We ran r²SCAN+U on the (210) facet of RbBaMnO4 [Pnma, orthorhombic] (O termination above O) and found that its outer atoms move out from slab middle (O) is -0.21 Å. We ran r²SCAN+U on the (010) facet of ZnVO3 [Cmcm, orthorhombic] (O termination above ZnV) and found that its outer atoms move out from slab middle (O) is -0.02 Å.